Computed values

- NbAgGa2 [#123]: DFT-r2SCAN resistivity from phonons at 300 K (in the basal plane) 10.79 μΩ cm, resistivity from phonons at 300 K (along c) 9.627 μΩ cm, electron-phonon coupling constant λ 0.214, electrons' mean free path at 300 K 18.44 nm
- Hf4AsSnN2 [#187], on the lattice of Hf4AuSnN2: DFT-PBEsol resistivity from phonons at 300 K (in the basal plane) 21.33 μΩ cm, resistivity from phonons at 300 K (along c) 60.96 μΩ cm, electron-phonon coupling constant λ 0.558, electrons' mean free path at 300 K 6.353 nm
- W2IrPt [#139]: DFT-r2SCAN resistivity from phonons at 300 K (in the basal plane) 13.74 μΩ cm, resistivity from phonons at 300 K (along c) 26.42 μΩ cm, electron-phonon coupling constant λ 0.814, electrons' mean free path at 300 K 7.743 nm
- VB [#141]: DFT-PBEsol resistivity from phonons at 300 K (in the basal plane) 12.53 μΩ cm, resistivity from phonons at 300 K (along c) 11.72 μΩ cm, electron-phonon coupling constant λ 0.205, electrons' mean free path at 300 K 11.78 nm; vs observed: VB (Cmcm): resistivity = 35 μΩ cm (293 K); VB (CrB type, Cmcm): resistivity = 35 μΩ cm
- CaLaAg2As2 [P-3m1], on the lattice of CaLaPd2As2: DFT-r2SCAN resistivity from phonons at 300 K (in the basal plane) 70.08 μΩ cm, resistivity from phonons at 300 K (along c) 230.6 μΩ cm, electron-phonon coupling constant λ 0.542, electrons' mean free path at 300 K 3.323 nm
- Co2AlGe2 [#164]: DFT-r2SCAN resistivity from phonons at 300 K (in the basal plane) 12.32 μΩ cm, resistivity from phonons at 300 K (along c) 18.72 μΩ cm, electron-phonon coupling constant λ 0.222, electrons' mean free path at 300 K 12.33 nm
- BaZn5 [#191]: DFT-PBEsol resistivity from phonons at 300 K (in the basal plane) 19.11 μΩ cm, resistivity from phonons at 300 K (along c) 157.3 μΩ cm, electron-phonon coupling constant λ 0.842, electrons' mean free path at 300 K 5.617 nm
- Co3PtSi4 [#146], on the lattice of Co3NiSi4: DFT-r2SCAN resistivity from phonons at 300 K (in the basal plane) 34.48 μΩ cm, resistivity from phonons at 300 K (along c) 30.63 μΩ cm, electron-phonon coupling constant λ 0.347, electrons' mean free path at 300 K 5.365 nm
- ZrTaB4 [#191], 1 + 1 superlattice: DFT-PBEsol resistivity from phonons at 300 K (in the basal plane) 5.348 μΩ cm, resistivity from phonons at 300 K (along c) 6.586 μΩ cm, electron-phonon coupling constant λ 0.351, electrons' mean free path at 300 K 16.53 nm
- Zr3NiAuCuAl3 [#174]: DFT-r2SCAN resistivity from phonons at 300 K (in the basal plane) 139.3 μΩ cm, resistivity from phonons at 300 K (along c) 39.28 μΩ cm, electron-phonon coupling constant λ 0.323, electrons' mean free path at 300 K 4.652 nm
- TaPd6Sb [P4/mmm]: DFT-r2SCAN resistivity from phonons at 300 K (in the basal plane) 32.70 μΩ cm, resistivity from phonons at 300 K (along c) 41.53 μΩ cm, electron-phonon coupling constant λ 0.295, electrons' mean free path at 300 K 5.910 nm
- W2P3 [#187]: DFT-r2SCAN resistivity from phonons at 300 K (in the basal plane) 27.09 μΩ cm, resistivity from phonons at 300 K (along c) 132.4 μΩ cm, electron-phonon coupling constant λ 0.325, electrons' mean free path at 300 K 7.268 nm